Computed values

the reactant complex of the gas-phase ligand exchange NbH3Cl2 + AlH3 → NbH4Cl + AlH2Cl, singlet
functional: PW6B95-D3(BJ)//ωB97X-D3(BJ)
remark: not checked against measurements
H − H(separated reactants) at 298 K: -146.1 kJ/mol

CaF2(111), ligand transfer F* + SiCl2(CH3)2 → Cl* + SiFCl(CH3)2, which hands Cl to a top Ca atom (originally bonded to 7 F), 1.52 nm² cell
functional: HSE06-D3(BJ)//r2SCAN+rVV10
remark: not checked against measurements
adsorption energy before reaction (negative if bound): -0.59 eV
ΔE_rxn (separated reactants → separated products): -0.70 eV
ΔE_rxn (separated reactants → adsorbed products, before desorption): -1.31 eV
desorption energy of the product molecule: 0.61 eV

ZrHfO4 (space group Pc), defect pair of an interstitial hydrogen atom and a tungsten dopant on a hafnium site (H(i)–W(Hf)), total magnetization (μB): 1 for q = +2, 2 for q = +1, metastable minimum for q = +2
functional: HISS
remark: the pair isn't bound at some charges; such values missed their lab check
vertical luminescence energy for conduction-band electron capture, initial defect charge +2: 2.06 eV
vertical defect-to-conduction-band transition energy, initial charge +1: 3.99 eV

bare Ru(0001), band of the skeletal bend at N bonded to two C and Ta (mixed with the Ta-N stretch of N bonded to two C and Ta; rock of CH3 bonded to N; one mode per cell) at the reacting site after the step Ta(NMe2)5 → Ta(NMe2)4* + NMe2*, 1.0 nm² cell
functional: r2SCAN+rVV10
remark: the product may have lower forms
fraction of the band's vibrational character from the assigned motion: 40 %

SiCl3OH_ad on the Si termination of tetragonal WSi2(112) already bearing O adatoms at an areal density of 12.9 nm⁻², simulation cell of 1.24 nm² in the surface plane
functional: rev-vdW-DF2
remark: the surface itself rearranges; it may split as it lands; may include a further rebuilding of the surface
q_ads (Bader): -0.03 e
adsorption-induced work function shift Δφ: -0.65 eV
largest harmonic frequency of the adsorbed species: 2539 cm⁻¹

otherwise H-passivated (110) surface of Si, band of the bend of SiH bonded to three Si (4 modes per cell) at the reacting site after the step SiH2Cl2(g) → SiH2Cl* + Cl* (at two bonded surface atoms (bare Si and bare Ge)), lateral cell size 1.3 nm²
functional: rev-vdW-DF2
remark: the product may have lower forms
intensity-weighted ⟨ν̃_harm⟩: 604 cm⁻¹

β polymorph of Ga2O3 (C2/m) with 9.5×10²⁰ tantalum atoms per cm³ in place of 2.5% of its gallium atoms, r2SCAN cell dimensions of the dopant-free crystal, periodic neutral dopants on 6-coordinate sites with O ligands, local point group m, spin-orbit effects excluded
functional: TASK on r2SCAN geometries
remark: not checked against measurements; one dopant per cell can't show mixed charge states
number of free electrons donated by each dopant atom: 1

bare a-Al2O3, B atom (bonded to 3 Cl, and to O of the surface) of intact adsorbed BCl3, areal coverage of 0.90 per square nanometer
functional: PBEsol ΔSCF on r2SCAN+rVV10 geometries
remark: its lab check passed, but had no case like this; one small patch, and a learned potential made the glass; at best metastable, as a reacted form is lower; a bond of the surface opens
B 1s BE (vs. E_vac of the adsorbate-free surface, one-point calibration to experiment): 199.15 eV

β-Ga2O3 (space group C2/m), F on O's site next to a vacancy of Ga, on the Ga site with 4 O neighbours at a mean 1.84 Å and the O site with 3 Ga neighbours at a mean 1.91 Å, net spin 3 μB at charge +1 and 2 μB at charge 0, in a metastable form at charge +1
functional: HISS
remark: such values missed their lab check
vertical luminescence energy for conduction-band electron capture, initial defect charge +1: 2.64 eV

a-SiO2 (4.1 OH/nm²), band of the Si-O stretch of O bonded to Hf and Si (mixed with the Si-O stretch of OH bonded to Si; the higher in wavenumber of 2 such; one mode per cell) at the reacting site after the step O-H* + (O)2Hf(C5H5)(NMe2)* → (O)3Hf(C5H5)* + HNMe2 (earlier: HfCp(NMe2)3 binds at O-H and loses NMe2 as HNMe2, then the grafted group loses NMe2 as HNMe2 to another O-H), lateral cell size 1.5 nm²
functional: rev-vdW-DF2
remark: not checked against measurements; one small patch, and a learned potential made the glass; the product may have lower forms
per-cell infrared absorption intensity for light polarized normal to the surface: 21 km/mol

amorphous Si4O5N2, reaction Si-O + HCl → Si-Cl + H-O of one molecule with one Si-O bond, at one 1.61 Å bond picked as typical, with the attacked Si bonded to 2 O and 2 N, and the leaving O to 2 Si at an angle of 167° to the bond
functional: r2SCAN+rVV10
remark: a learned potential made the glass; the highest of 2 saddles; a higher saddle may lie on the way
zero-point vibrational energy (ZPVE) correction to the saddle-point energy relative to the free molecule and the gas-free glass: 0.04 eV

the reaction AlCl3* → AlCl2* + Cl* on Al-terminated RuAl(100) precovered with 13.0 F per nm², 1.07 nm² cell
functional: RPBE//rev-vdW-DF2
remark: the surface itself rearranges; the layer rearranges into a higher form than its reference, and a lower one may exist; the barrier may be too high, as the path starts above the reactants' lowest state; the saddle has no imaginary mode on a rigid slab
activation energy (Ea) relative to the adsorbed reactant state: 0.62 eV

non-polar orthorhombic HfO2 (space group Pbcn) co-doped with 3.12 cat.% La and 3.12 cat.% V, no applied stress, one SQS realization with cell contents Hf30LaVO64
functional: HSE06 on r2SCAN+rVV10 geometries
remark: not checked against measurements
energy of the highest filled state with respect to the polar Pca2_1 phase's, with the anions as the alignment reference: -0.33 eV
anion-aligned conduction band edge, with the polar Pca21 phase's conduction band edge as zero: 0.26 eV

rhombohedral AlLaO3 (space group R-3c), rhenium dopant on an aluminum site (Re(Al))
functional: r2SCAN meta-GGA
remark: the spin is unsure
number of unpaired spins in charge state +4: 0.0
number of unpaired spins in charge state +3: 1
number of unpaired spins in charge state +2: 2
number of unpaired spins in charge state +1: 3
number of unpaired spins in charge state 0: 2
number of unpaired spins in charge state -1: 1

Ge, defect pair of an interstitial hydrogen atom and silicon on a lattice site (H(i)–Si(Ge)), total magnetization (μB): 0 for q = +1, 1 for q = 0
functional: HSE06 hybrid DFT
remark: one charge is never the lowest (negative U)
(+1/0) charge transition level above the VBM: 0.67 eV
(+1/0) charge transition level below the CBM: 0.12 eV

AlN, defect pair of the nitrogen vacancy and a scandium dopant on an aluminum site (V(N)–Sc(Al)), charge +2, spin 1/2, about Cs symmetry, nucleus: Al with 3 N at 1.82 to 1.84 Å, 3.25 Å from the atom with the most spin, mean of 2 alike
functional: HSE06 hybrid DFT
remark: the isotropic part lacks core polarization
isotropic component of the aluminum-27 hyperfine interaction: 44.7 MHz
b(²⁷Al) = (A∥ − A_iso)/2: 12.7 MHz

Mg substitution for Ti at the (131) TB of C54 TiSi2, areal solute density 1/0.73 nm⁻², indices referred to a cell with a < b < c
functional: DFT (PBEsol)
remark: not checked against measurements; may depend strongly on the coverage
Rice-Wang change in work of separation per solute atom, solute left in its as-cleaved position (negative if embrittling): -0.44 eV

3C-SiC (space group F-43m), defect pair of the silicon vacancy and antisite carbon on the silicon sublattice (V(Si)–C(Si)), 3C polytype, charge -1, spin 3/2, about Cs symmetry, nucleus: Si with 4 C at 1.83 to 1.94 Å, 3.51 Å from the atom with the most spin, mean of 2 alike
functional: r2SCAN on HSE06 geometries
remark: the isotropic part lacks core polarization
isotropic HFCC of ²⁹Si: 8.15 MHz
anisotropic ²⁹Si hyperfine constant b (A∥ = a + 2b): -0.20 MHz

thermal AB-cycle ALD of MoSi2 (A = MoOCl4, B = Si3H8) on Si-terminated tetragonal MoSi2(112), doses: 10 Pa for 2 s then 100 Pa for 10 s, with 5 s purges
functional: a mean-field microkinetic model on rev-vdW-DF2 (worse than guessing on published processes)
remark: this model missed its lab check; some by-products' volatility is assumed; saturation is unsure, as dense layers rebuild the surface; no growth of MoSi2, with solid SiO2 favoured; that may be false, as this functional puts deposition too far uphill
net growth per cycle of molybdenum at a deposition temperature of 200 °C: 0.00 atoms/nm²
net growth per cycle of silicon at a deposition temperature of 200 °C: 0.00 atoms/nm²

β-Si3N4(0001) (OH: 6.0 nm⁻², NH: 6.0 nm⁻²), etch step (*N)2Si(OH)2 + H2O(g) + H2O(g) → (*N)Si(OH)3 + *NH + H2O(g) (H2O breaking the Si-N back bond, with a second H2O as the proton's relay; once the site has reacted with 1 H2O; the site also has a dative bond to *NH2), periodic slab with a lateral area of 1.50 nm²
functional: HSE06-D3(BJ)//r2SCAN+rVV10
remark: not checked against measurements; includes the relief of any strain from the step before; the surface is metastable, as it has a lower form
ΔE (separated reactants → separated products): 0.19 eV
ΔE (separated reactants → adsorbed products): -0.24 eV

missing O atom near the interface of a HfSiO4 film on Si(001), 7.1 Å into the amorphous HfSiO4 from interface 1, the upper (001) face of Si against HfSiO4, total charge 0, reaction: the O vacancy + H2 → 2 H on its cations
functional: RPBE
remark: one path at one site in one model; not checked against measurements
IS energy referenced to the separated reactants, neutral site and gas-phase H2: 0.04 eV
transition-state energy, ETS, with the bare neutral site and H2 in the gas phase as the energy zero: 0.83 eV
energy change from the isolated neutral site and gaseous H2 to the final state: -0.07 eV

Hf0.25Zr0.75O2 in the antipolar Pbca structure with a cation-site Ti doping level of 6.25%, no applied stress, one SQS realization with cell contents Zr23Hf7Ti2O64
functional: HSE06 on r2SCAN+rVV10 geometries
remark: not checked against measurements
energy of the highest filled state with respect to the polar Pca2_1 phase's, with the anions as the alignment reference: -0.12 eV
anion-aligned conduction band edge, with the polar Pca21 phase's conduction band edge as zero: -0.13 eV

gaseous W(CO)4(PH3), name: tetracarbonyl(phosphine)tungsten
functional: binary-encounter-Bethe (BEB) theory on G0W0 levels//ωB97X-D3(BJ)
remark: not checked against measurements
total electron-impact ionization cross section Q_ion(50 eV): 22.4 Å²
total electron-impact ionization cross section Q_ion(70 eV): 23.8 Å²
total electron-impact ionization cross section Q_ion(100 eV): 23.4 Å²
total electron-impact ionization cross section Q_ion(200 eV): 19.0 Å²
total electron-impact ionization cross section Q_ion(500 eV): 11.4 Å²
total electron-impact ionization cross section Q_ion(1000 eV): 6.97 Å²

phosphorus substituting for carbon with added hydrogen close to the interface of SiO2 with the (0001) and (000-1) faces of 4H-SiC, at a depth of 3.8 Å in 4H-SiC, measured from interface 1 between its Si face (0001) and SiO2
functional: r2SCAN meta-GGA
remark: one site in one model; a metastable level in HSE06; the passivant doesn't stay bonded at the defect; the same calculation in HSE06 missed its lab check
(+2/+1) charge transition level above the VBM of 4H-SiC: 1.48 eV
(+1/0) charge transition level above the VBM of 4H-SiC: 0.46 eV